Computed values

DFT-PBEsol predicts that the (11-20) surface plane of Ga₂PdPtZr₂ (space group P-6m2, No. 187) (8.9-Å-thick slab) has an electron work function of 4.65 eV.
BEEF-vdW gives the (110) surface plane of AlIrSc₂ (space group P4/mmm, No. 123) (9.3-Å-thick slab) an electron work function of 4.16 eV.
DFT-r2SCAN gives the (110) surface plane of CrMo₂W (space group F-43m, No. 216) (4.3-Å-thick slab) (remark: doubtful) an electron work function of 4.61 eV.
optB88-vdW gives an isolated sheet of Nb₃Se₂ (space group I4/mmm, No. 139) (number of layers: 1) an electron work function of 4.28 eV.
HISS gives the (110) surface plane of Ag₄LaMg₅ (space group P4/mmm, No. 123) (9.3-Å-thick slab) an electron work function of 3.72 eV.
DFT-r2SCAN gives the (10-10) surface of IrF3 (space group R-3c) (4.3 Å film) (remark: doubtful) an electron work function of 7.44 eV.
DFT-r2SCAN gives the (110) surface plane of B2 HfRu (9.1-Å-thick slab) an electron work function of 4.48 eV.
HISS predicts that the (0001) surface plane of In₃ScTi₃ (space group P6₃/m, No. 176) (7.0-Å-thick slab) has an electron work function of 4.33 eV.
DFT-HSE06 predicts that a thin (110)-oriented layer of Co₂MgNb (ca. 9 Å thick, outermost cobalt exchanged for rhodium) has an electron work function of 4.32 eV.
DFT-r2SCAN gives the (001) surface of Ca4PtAu (space group C2/c) (5.5 Å film) an electron work function of 2.78 eV.
DFT-HSE06 gives the (100) surface plane of LaNRh₂Si₂ (space group I4/mmm, No. 139) (6.0-Å-thick slab) an electron work function of 3.87 eV.
PBEsol+SOC gives the (110) surface plane of Cr₅Ir (space group P4/mmm, No. 123) (4.0-Å-thick slab) (remark: doubtful) an electron work function of 4.89 eV.